First-principles data

According to r2SCAN+rVV10, 193Ir Mössbauer spectroscopy of IrPtTe₃ (R3̄m, rhombohedral) has a δ(Ir) relative to metallic Ir of -0.30 mm/s. At the r²SCAN level, the 193Ir Mössbauer spectrum of Ba5IrAg (C2/c) shows a δ(Ir) relative to metallic Ir of 3.29 mm/s. According to r²SCAN, 193Ir Mössbauer spectroscopy of Sn₂In₃IrSc₃ (P6̄2m, hexagonal) has a δ(Ir) relative to metallic Ir of 0.35 mm/s. According to r²SCAN, the 193Ir Mössbauer spectrum of K3Na2IrO6 (C2/m) has a δ(Ir) relative to metallic Ir of 1.50 mm/s. At the r2SCAN+rVV10 level, the 193Ir Mössbauer spectrum of La4IrSe3 (Cmmm) shows a δ(Ir) relative to metallic Ir of 3.60 mm/s. According to r²SCAN, the 193Ir Mössbauer spectrum of Ni4IrSn (C2/m) has a δ(Ir) relative to metallic Ir of 0.26 mm/s. At the r²SCAN level, 193Ir Mössbauer spectroscopy of IrFe (Pm3̄m, cubic) shows a δ(Ir) relative to metallic Ir of 0.11 mm/s. At the r²SCAN level, 193Ir Mössbauer spectroscopy of IrRh (C2/m, monoclinic) shows a δ(Ir) relative to metallic Ir of 0.39 mm/s. According to r²SCAN, 193Ir Mössbauer spectroscopy of In₂CdIrRb (P4/mmm, tetragonal) has a δ(Ir) relative to metallic Ir of -0.17 mm/s. At the r²SCAN level, 193Ir Mössbauer spectroscopy of Ir₂CaBa₃O₉ (P3̄m1, trigonal) shows a δ(Ir) relative to metallic Ir of -0.18 mm/s. According to r²SCAN, 193Ir Mössbauer spectroscopy of Zn₃Ir₂Sr₂ (C2/m, monoclinic) has a δ(Ir) relative to metallic Ir of 0.67 mm/s. At the r²SCAN level, 193Ir Mössbauer spectroscopy of Ga₄IrRh₃La₂ (P4̄m2, tetragonal) shows a δ(Ir) relative to metallic Ir of 0.23 mm/s.